DFT results

| formula | space group | system | functional | remark | result |
|---|---|---|---|---|---|
| Ni5Fe4Mn (110) | P4/m | 15.6 Å thick film | r²SCAN | - | E_surf 2.6 J m-2 |
| YScN2 | R3m | neutral N interstitial, 48-atom cell | r²SCAN | doubtful: the result may have an error that comes from the set-up or the analysis | maximum spin magnetic moment on a single atom 0.164 μ_B |
| InLa8Mg2 (110) | C2/m | 10.4 Å thick film | r²SCAN | - | work function 2.8 eV |
| HgIn2PbCl4 | C2/m | (010) surface, 4.3 Å film | PET-OMat-S (machine-learned potential) | - | E_surf 0.1 J m-2 |
| AuBS2 | P21 | - | PBE0 | - | calculated band-gap energy 2.3 eV |
| CoPTe | Pca21 | (010) surface, 17.4 Å film | LAK | - | IP 5.0 eV |
| CoI3 | C2/m | atomically thin sheet, N = 2 layers | DFT-LDA | doubtful | hole effective mass mh* harmonically averaged over directions 5.419 m_e |
| Sn2InNi2 (100) | Pmmn | 6.6 Å thick film | GGA-PBEsol | - | density of states within about 0.2 eV of the Fermi energy 0.504 states/eV per atom |
| PtIr2 | Cmcm | nickel dopant on a platinum site (Ni_Pt), on 1 of 12 sublattice sites | r²SCAN | - | lattice constant a 3.854 Å; unit-cell edge length b 11.64 Å; unit-cell parameter c 3.864 Å; average distance from the impurity site to the 12 nearest atoms 2.705 Å; per-atom volume change ΔV/V0 -0.780 % |
| CuRhHf4 (110) | P4/mmm | 9.0 Å thick film | r2SCAN+SOC | - | density of states within about 0.2 eV of the Fermi energy 0.718 states/eV per atom |
| Hf3PdNi2Al3 | P-62m | - | HSEsol | - | density of states within about 0.4 eV of the Fermi energy 0.289 states/eV per atom |
| Ti4Co3 | P63/m | (0001) surface, 6.3 Å film | vdW-DF-cx | - | work function 3.7 eV |
| K3SiTe3 | C2/m | - | HSEsol | - | calculated max. energy gap near EF 2.644 eV; calculated energy gap between occupied and unoccupied states 2.644 eV |
| BiSbTe3 | Pmn21 | - | rVV10 | - | volume per atom 36 A^3/atom |
| Li4CuNBr2 | Immm | (100) surface, 3.6 Å film | GGA-PBEsol | - | E_surf 0.7 J m-2 |
| InZr4Te8 | R-3m | - | r²SCAN | - | lattice constant a 8.053 Å; unit-cell parameter c 23.90 Å |
| Al4NiSc2Si2 (101) | I4/mmm | 7.8 Å thick film | GGA-PBEsol | - | work function 4.2 eV |
| KAg2FeV2O8 | P-3 | neutral K-on-Ag antisite, 42-atom cell, from the pure elements | HSE | not the ground state; doubtful: it includes the strain energy of another functional's geometry | ΔEf -2.5 eV |
| SnLi2K2Te4 | - | (110) surface slab, thickness: approx. 9 Å, indexing: ordered cell, substitution: Se for outermost Te | TM | - | calculated band-gap energy 1.7 eV |
| AgPd2Ti2 (100) | P4/mbm | 3.7 Å thick film | optB88-vdW | - | density of states within about 0.2 eV of the Fermi energy 1.620 states/eV per atom |
| baryte (BaSO4) | - | (001) slab, 7.1 Å thick film | vdW-DF3-opt2 | - | calculated band-gap energy 4.9 eV |
| stannite-type ZnCu2GeTe4 | - | scandium dopant on a germanium site (Sc_Ge), on 1 of 4 sublattice sites | vdW-DF3-opt2 | - | calculated energy gap between occupied and unoccupied states 0.000 eV |
| NiTiHfSi2 | I-4m2 | - | GGA-PBEsol | - | elastic constant C44 45.18 GPa; polycrystalline Poisson's ratio ν (Hill average) 0.360; isotropic aggregate VP 5.423 km s⁻¹; speed of sound (shear waves, polycrystal) 2.536 km s⁻¹; θD from the mean sound velocity 344.8 K |
| zircon-type ZrSiO4 | - | magnesium dopant on a silicon site (Mg_Si), on 1 of 6 sublattice sites | DFT-LDA | - | M_tot per cell 1.998 μ_B; maximum spin magnetic moment on a single atom 0.248 μ_B |